Relaxed structures from a DFT study of the aqueous cleavage of the Si-N bond of Si(OH)3-NHSiF3 (a cluster model of silicon nitride) by water (helped by H3PO4); 3 further explicit waters

They can include metastable forms and fragments. Learned potentials proposed many of the starting structures.

The reactants' complex (3 F, 15 H, 1 N, 11 O, 1 P and 2 Si atoms, singlet), relaxed in B3LYP-D4 in a continuum of water:
33
pbc="F F F"
O 0.469 3.004 -2.02
Si 0.182 1.941 -0.816
O 0.023 2.738 0.594
O -1.142 0.998 -1.075
N 1.529 0.871 -0.868
Si 2.752 0.653 -1.968
F 3.867 1.79 -1.981
F 2.281 0.565 -3.488
F 3.526 -0.712 -1.662
O -2.607 -0.248 2.297
O 0.33 -3.491 0.238
P -0.249 -2.061 0.477
O 0.72 -1.081 1.058
O -1.483 -2.349 1.389
O -0.765 -1.598 -0.942
O -3.482 1.351 0.169
O -0.15 0.953 2.618
O 2.593 -3.534 -1.031
H -0.121 3.757 -2.173
H -0.063 2.183 1.413
H -2.012 1.208 -0.638
H 1.448 0.119 -0.157
H -1.811 0.266 2.568
H -2.996 0.277 1.562
H 1.222 -3.512 -0.253
H -0.94 -0.611 -1.027
H -1.971 -1.506 1.746
H -3.704 2.254 0.447
H -4.243 1.052 -0.355
H 0.347 1.087 3.439
H 0.26 0.174 2.163
H 3.303 -3.908 -0.485
H 2.886 -2.63 -1.238

The products' complex (3 F, 15 H, 1 N, 11 O, 1 P and 2 Si atoms, singlet), relaxed in B3LYP-D4 in a continuum of water:
33
pbc="F F F"
O 1.162 0.023 -1.83
Si 0.287 -1.366 -1.737
O 1.229 -2.615 -1.272
O -0.352 -1.668 -3.205
N -2.306 1.25 -0.018
Si -3.284 0.161 -0.834
F -2.933 -0.126 -2.36
F -3.656 -1.229 -0.147
F -4.71 0.895 -0.946
O -0.169 2.465 -1.54
O 2.329 2.009 2.619
P 1.495 1.552 1.355
O 1.134 2.87 0.611
O 0.13 0.964 1.851
O 2.319 0.585 0.574
O 2.37 -2.078 1.136
O -0.179 -1.597 1.864
O -0.995 -1.198 -0.728
H 1.695 0.24 -1.024
H 1.729 -2.528 -0.423
H 0.231 -1.66 -3.978
H -2.78 2.013 0.465
H 0.271 1.635 -1.834
H -1.03 2.151 -1.178
H 1.875 2.618 3.229
H 2.536 -1.109 1.032
H 0.045 -0.048 1.938
H -0.629 -2.037 2.602
H 3.165 -2.463 1.534
H 0.73 -1.981 1.796
H 0.599 2.749 -0.273
H -0.824 -1.42 0.218
H -1.483 0.947 0.504

An intermediate (3 F, 15 H, 1 N, 11 O, 1 P and 2 Si atoms, singlet), relaxed in B3LYP-D4 in a continuum of water:
33
pbc="F F F"
O 1.508 1.111 -2.032
Si 0.768 0.181 -0.879
O -0.638 0.719 -0.195
O 1.241 -1.381 -0.63
N -0.353 -0.518 -2.385
Si 0.478 -0.76 -3.883
F 0.487 0.549 -4.765
F 1.952 -1.293 -3.697
F -0.275 -1.872 -4.728
O -1.705 -2.786 -1.421
O -1.224 -0.743 3.244
P -0.099 0.378 3.167
O 1.211 -0.195 2.681
O 0.125 0.734 4.709
O -0.603 1.568 2.384
O -2.298 -1.222 0.836
O 1.329 3.197 1.32
O 1.858 0.807 0.456
H 2.316 1.587 -1.792
H -0.603 1.152 0.697
H 1.94 -1.543 0.02
H -1.117 0.16 -2.517
H -1.962 -2.394 -0.556
H -1.086 -3.498 -1.199
H -1.657 -0.954 2.363
H 1.677 0.359 1.38
H -0.644 1.138 5.147
H -1.83 -0.49 0.367
H -3.238 -0.979 0.823
H 0.932 3.814 0.686
H 0.567 2.78 1.796
H 1.771 1.798 0.661
H -0.828 -1.402 -2.057

An intermediate (3 F, 15 H, 1 N, 11 O, 1 P and 2 Si atoms, singlet), relaxed in B3LYP-D4 in a continuum of water:
33
pbc="F F F"
O 2.574 0.74 -1.831
Si 1.427 0.161 -0.775
O -0.101 0.83 -0.847
O 1.596 -1.357 -0.134
N 0.702 -0.857 -2.466
Si -0.345 0.135 -3.41
F -1.854 0.058 -2.94
F 0.107 1.644 -3.562
F -0.358 -0.407 -4.911
O -1.129 -2.858 -1.524
O -0.824 -1.168 2.595
P -0.255 0.117 3.295
O 1.271 0.238 2.991
O -0.179 -0.272 4.83
O -1.052 1.338 3.001
O -1.921 -0.873 0.274
O -0.652 2.853 0.778
O 1.981 0.975 0.656
H 3.257 1.295 -1.428
H -0.293 1.626 -0.271
H 1.959 -1.389 0.763
H 0.16 -1.678 -2.11
H -1.505 -2.275 -0.827
H -0.732 -3.6 -1.044
H -1.289 -1.027 1.7
H 1.535 0.559 2.049
H -1.04 -0.442 5.251
H -1.362 -0.196 -0.182
H -2.826 -0.524 0.272
H -1.486 3.298 0.563
H -0.83 2.349 1.612
H 1.977 1.944 0.635
H 1.488 -1.238 -3.004

An intermediate (3 F, 15 H, 1 N, 11 O, 1 P and 2 Si atoms, singlet), relaxed in B3LYP-D4 in a continuum of water:
33
pbc="F F F"
O 3.447 -0.137 0.467
Si 1.812 0.02 0.237
O 0.88 -1.382 0.152
O 1.961 0.223 -1.479
N 0.957 1.529 0.367
Si 0.649 2.485 -0.971
F 1.916 3.121 -1.708
F -0.179 3.763 -0.468
F -0.264 1.893 -2.138
O 0.514 -1.065 -3.367
O -1.439 -1.561 1.289
P -2.472 -0.41 1.026
O -2.413 0.736 1.966
O -2.317 0.058 -0.451
O -3.881 -1.121 1.213
O -0.255 0.941 3.535
O 1.611 -0.163 2.177
O -1.839 -1.666 -2.237
H 3.759 -0.178 1.381
H 0.777 -1.744 -0.742
H 2.862 0.352 -1.807
H 0.577 1.863 1.253
H 1.023 -1.855 -3.603
H 1.071 -0.584 -2.703
H -0.523 -1.474 0.86
H -1.081 0.921 2.981
H -0.968 -1.46 -2.681
H 0.852 0.277 2.71
H -0.068 1.879 3.696
H -4.035 -1.901 0.651
H 1.706 -1.068 2.517
H -2.132 -0.656 -1.182
H -2.505 -1.638 -2.941
